Task: estimate the HSE06 result for Re3MoSe2Te6 in P3m1 (remark: doubtful: it includes the strain energy of another functional's geometry).
Answer: heat of formation -0.04 eV/atom

Q: What does r2SCAN give for CdIn2SiO6 in R3?
A: The heat of formation is -1.97 eV/atom.

Task: estimate the optB88-vdW result for Ta4SiCN2 in Pmm2.
Answer: heat of formation -0.50 eV/atom

Task: estimate the MACE-MPA-0+D3(BJ) (machine-learned potential) result for BaSrTaNbO7 in P1 (remark: doubtful: it relaxed to a cell whose proportions differ from the given one's by over 8%).
Answer: heat of formation -3.05 eV/atom

Task: estimate the LDA result for MgPb2Sn2S5 in R3m (remark: doubtful: it includes the strain energy of another functional's geometry).
Answer: heat of formation -0.70 eV/atom

Task: estimate the r²SCAN-L result for Mg5PdGa in P4/mmm.
Answer: heat of formation -0.27 eV/atom

Q: What does HSE06 give for La3C2 in P-3m1 (remark: doubtful: it includes the strain energy of another functional's geometry)?
A: The heat of formation is -0.14 eV/atom.

Q: What does BEEF-vdW give for WMo2STe2Se3 in Cm?
A: The heat of formation is -0.49 eV/atom.